DFT results

With HSE06 ΔSCF on r²SCAN geometries, we obtain for a Vac_Zn-Hᵢ pair in monoclinic IGZO (space group #10) (Ga and Zn ordered in rows, charge -1, atom: Ga with 5 O at 1.87 to 2.02 Å, 3.1 Å from the defect) (remark: such values missed their lab check, which had only other elements) a Ga 2p binding energy shift with respect to the pristine bulk of -0.64 eV.